Simulation summary

crystal, case, theory, remark, elastic stiffness C44 [GPa], elastic stiffness C55 [GPa], elastic stiffness C66 [GPa]
polar o-Hf0.5Zr0.5O2 with 6.25% of the cations replaced by Ga and 1.56% of the O sites left vacant as compensation, "film orientation (001), biaxial strain 0%, alloy model: one Hf15Zr15Ga2O63 SQS, domain state: single, tensor axes: 1 = long axis, 3 = P direction from the fluorite reference", LDA, not checked against measurements, 73, 72, 111
polar orthorhombic (Pca21) Hf0.5Zr0.5O2 with Al on 6.25% of the cation sites and compensating vacancies on 1.56% of the O sites, "stress-free, one quasi-random Hf15Zr15Al2O63 cell, single domain, axis 1 the long one and 3 along the polarization as counted from fluorite", r²SCAN+rVV10, not checked against measurements, 72, 59, 102
polar o-ZrO2 with 6.25% of the cations replaced by Cr and 1.56% of the O sites left vacant as compensation, "fully relaxed (zero stress), one Zr30Cr2O63 SQS realization, single ferroelectric domain, Voigt axes 1 ∥ long lattice vector and 3 ∥ P counted from fluorite", LDA, not checked against measurements, 81, 78, 120
polar o-ZrO2 with 3.12% of the cations replaced by Ba and 1.56% of the O sites left vacant as compensation, "film orientation (111), biaxial strain -3%, alloy model: one Zr31BaO63 SQS, domain state: single, tensor axes: 1 = long axis, 3 = P direction from the fluorite reference", r²SCAN+rVV10, not checked against measurements, 88, 96, 124
polar o-ZrO2 with 6.25% of the cations replaced by Lu and 1.56% of the O sites left vacant as compensation, "film orientation (111), biaxial strain -2%, alloy model: one Zr30Lu2O63 SQS, domain state: single, tensor axes: 1 = long axis, 3 = P direction from the fluorite reference", PBEsol, not checked against measurements, 78, 81, 115
polar orthorhombic (Pca21) HfO2 with Al on 12.5% of the cation sites and compensating vacancies on 3.12% of the O sites, "(001) film at +2% biaxial strain, one quasi-random Hf28Al4O62 cell, single domain, axis 1 the long one and 3 along the polarization as counted from fluorite", LDA, not checked against measurements; a more distorted form of the stress-free polar phase is lower, 80, 40, 83
polar orthorhombic (Pca21) Hf0.5Zr0.5O2 with Al on 6.25% of the cation sites and compensating vacancies on 1.56% of the O sites, "(111) film at +1% biaxial strain, one quasi-random Hf15Zr15Al2O63 cell, single domain, axis 1 the long one and 3 along the polarization as counted from fluorite", PBEsol, not checked against measurements, 69, 52, 94
Pca21-phase Hf0.5Zr0.5O2 doped with 6.25% Al and 3.12% Ge (cation-site basis) and containing 1.56% compensating O vacancies (O-site basis), "fully relaxed (zero stress), one Zr15Hf14Al2GeO63 SQS realization, single ferroelectric domain, Voigt axes 1 ∥ long lattice vector and 3 ∥ P counted from fluorite", PBEsol, not checked against measurements, 67, 43, 91
polar orthorhombic (Pca21) Hf0.5Zr0.5O2 with Sm on 6.25% of the cation sites and compensating vacancies on 1.56% of the O sites, "stress-free, one quasi-random Hf15Zr15Sm2O63 cell, single domain, axis 1 the long one and 3 along the polarization as counted from fluorite", HSE06, not checked against measurements, 88, 74, 111
HfO2 in space group Pca2₁ (No. 29), "(101) film, equibiaxial strain +3%, single domain, long axis labelled 1, polarization axis labelled 3 with its sense taken from the fluorite parent", LDA, not checked against measurements, 82, 66, 115
Pca21-phase HfO2 doped with 6.25% Gd and 3.12% Ti (cation-site basis) and containing 1.56% compensating O vacancies (O-site basis), "fully relaxed (zero stress), one Hf29Gd2TiO63 SQS realization, single ferroelectric domain, Voigt axes 1 ∥ long lattice vector and 3 ∥ P counted from fluorite", HSE06, not checked against measurements, 87, 64, 117
polar o-ZrO2 with 6.25% of the cations replaced by Gd and 1.56% of the O sites left vacant as compensation, "fully relaxed (zero stress), one Zr30Gd2O63 SQS realization, single ferroelectric domain, Voigt axes 1 ∥ long lattice vector and 3 ∥ P counted from fluorite", PBEsol, not checked against measurements, 71, 72, 105
"Mg- and Mo-codoped o-ZrO2 (Pca2₁), Mg at 3.12% and Mo at 3.12% of the cation sublattice", "fully relaxed (zero stress), one Zr30MgMoO64 SQS realization, single ferroelectric domain, Voigt axes 1 ∥ long lattice vector and 3 ∥ P counted from fluorite", PBEsol, not checked against measurements, 77, 77, 112
polar o-Hf0.5Zr0.5O2 with 3.12% of the cations replaced by Ca and 1.56% of the O sites left vacant as compensation, "film orientation (001), biaxial strain 0%, alloy model: one Zr16Hf15CaO63 SQS, domain state: single, tensor axes: 1 = long axis, 3 = P direction from the fluorite reference", LDA, not checked against measurements, 86, 88, 123
polar orthorhombic (Pca21) Hf0.5Zr0.5O2 with Lu on 12.5% of the cation sites and Nb on 12.5% of the cation sites, "stress-free, one quasi-random Hf12Zr12Lu4Nb4O64 cell, single domain, axis 1 the long one and 3 along the polarization as counted from fluorite", LDA, not checked against measurements, 87, 92, 132
"Y/F co-substituted polar orthorhombic Hf0.5Zr0.5O2, Y at 6.25% of the cation sublattice and F at 3.12% of the anion sublattice", "fully relaxed (zero stress), one Hf15Zr15Y2O62F2 SQS realization, single ferroelectric domain, Voigt axes 1 ∥ long lattice vector and 3 ∥ P counted from fluorite", r²SCAN+rVV10, not checked against measurements, 90, 90, 126
polar orthorhombic (Pca21) ZrO2 with uncompensated vacancies on 3.12% of the O sites, "(111) film at +2% biaxial strain, Zr32O62 cell, single domain, axis 1 the long one and 3 along the polarization as counted from fluorite", r2SCAN, not checked against measurements, 78, 62, 102
"polar orthorhombic (Pca21) Hf0.5Zr0.5O2 with Al on 3.12% of the cation sites, Ga on 3.12% of the cation sites and compensating vacancies on 1.56% of the O sites", "stress-free, one quasi-random Hf15Zr15AlGaO63 cell, single domain, axis 1 the long one and 3 along the polarization as counted from fluorite", PBEsol, not checked against measurements, 62, 58, 96
"Ba- and Nb-codoped o-ZrO2 (Pca2₁), Ba at 3.12% and Nb at 6.25% of the cation sublattice", "fully relaxed (zero stress), one Zr29Nb2BaO64 SQS realization, single ferroelectric domain, Voigt axes 1 ∥ long lattice vector and 3 ∥ P counted from fluorite", r²SCAN+rVV10, not checked against measurements, 82, 83, 116
"Mg- and Ta-codoped o-ZrO2 (Pca2₁), Mg at 3.12% and Ta at 6.25% of the cation sublattice", "fully relaxed (zero stress), one Zr29Ta2MgO64 SQS realization, single ferroelectric domain, Voigt axes 1 ∥ long lattice vector and 3 ∥ P counted from fluorite", r2SCAN, not checked against measurements, 84, 79, 117
polar o-ZrO2 with 3.12% of the cations replaced by Sr and 1.56% of the O sites left vacant as compensation, "film orientation (001), biaxial strain +2%, alloy model: one Zr31SrO63 SQS, domain state: single, tensor axes: 1 = long axis, 3 = P direction from the fluorite reference", PBEsol, not checked against measurements, 73, 58, 87
polar o-HfO2 with 9.38% of the cations replaced by Be and 4.69% of the O sites left vacant as compensation, "fully relaxed (zero stress), one Hf29Be3O61 SQS realization, single ferroelectric domain, Voigt axes 1 ∥ long lattice vector and 3 ∥ P counted from fluorite", HSE06, not checked against measurements; the polar phase is strongly distorted; a more distorted form of the stress-free polar phase is lower, 69, 56, 83
"Si- and Ti-codoped o-HfO2 (Pca2₁), Si at 3.12% and Ti at 3.12% of the cation sublattice", "fully relaxed (zero stress), one Hf30SiTiO64 SQS realization, single ferroelectric domain, Voigt axes 1 ∥ long lattice vector and 3 ∥ P counted from fluorite", r2SCAN, not checked against measurements, 88, 63, 114
Hf0.5Zr0.5O2 in the polar orthorhombic Pca2_1 structure doped with Ge at 3.12% of cation sites and containing uncompensated O vacancies at 1.56% of O sites, "fully relaxed (zero stress), one Zr16Hf15GeO63 SQS realization, single ferroelectric domain, Voigt axes 1 ∥ long lattice vector and 3 ∥ P counted from fluorite", PBEsol, not checked against measurements, 82, 82, 114
polar o-Hf0.5Zr0.5O2 with 6.25% of the cations replaced by La and 1.56% of the O sites left vacant as compensation, "film orientation (111), biaxial strain -3%, alloy model: one Hf15Zr15La2O63 SQS, domain state: single, tensor axes: 1 = long axis, 3 = P direction from the fluorite reference", LDA, not checked against measurements, 75, 75, 109
Pca21-phase ZrO2 doped with 12.5% La and 6.25% Ce (cation-site basis) and containing 3.12% compensating O vacancies (O-site basis), "fully relaxed (zero stress), one Zr26La4Ce2O62 SQS realization, single ferroelectric domain, Voigt axes 1 ∥ long lattice vector and 3 ∥ P counted from fluorite", r2SCAN, not checked against measurements; the polar phase is strongly distorted, 67, 58, 76
polar o-HfO2 with 6.25% of the cations replaced by Gd and 1.56% of the O sites left vacant as compensation, "film orientation (111), biaxial strain +3%, alloy model: one Hf30Gd2O63 SQS, domain state: single, tensor axes: 1 = long axis, 3 = P direction from the fluorite reference", r²SCAN+rVV10, not checked against measurements, 78, 31, 84
"Ga- and Ta-codoped o-Hf0.5Zr0.5O2 (Pca2₁), Ga at 6.25% and Ta at 6.25% of the cation sublattice", "fully relaxed (zero stress), one Hf14Zr14Ga2Ta2O64 SQS realization, single ferroelectric domain, Voigt axes 1 ∥ long lattice vector and 3 ∥ P counted from fluorite", r²SCAN+rVV10, not checked against measurements, 85, 83, 120
polar o-HfO2 with 6.25% of the cations replaced by Sr and 3.12% of the O sites left vacant as compensation, "film orientation (111), biaxial strain 0%, alloy model: one Hf30Sr2O62 SQS, domain state: single, tensor axes: 1 = long axis, 3 = P direction from the fluorite reference", r2SCAN, not checked against measurements, 90, 76, 107
"Al- and W-codoped o-ZrO2 (Pca2₁), Al at 6.25% and W at 3.12% of the cation sublattice", "fully relaxed (zero stress), one Zr29Al2WO64 SQS realization, single ferroelectric domain, Voigt axes 1 ∥ long lattice vector and 3 ∥ P counted from fluorite", PBEsol, not checked against measurements, 71, 55, 95
Sn-doped polar orthorhombic ZrO2 (Pca2₁) with Sn on 6.25% of cation sites, "fully relaxed (zero stress), one Zr30Sn2O64 SQS realization, single ferroelectric domain, Voigt axes 1 ∥ long lattice vector and 3 ∥ P counted from fluorite", PBEsol, not checked against measurements, 81, 78, 117
polar o-HfO2 with 6.25% of the cations replaced by Y and 1.56% of the O sites left vacant as compensation, "film orientation (001), biaxial strain +1%, alloy model: one Hf30Y2O63 SQS, domain state: single, tensor axes: 1 = long axis, 3 = P direction from the fluorite reference", r²SCAN+rVV10, not checked against measurements, 89, 79, 116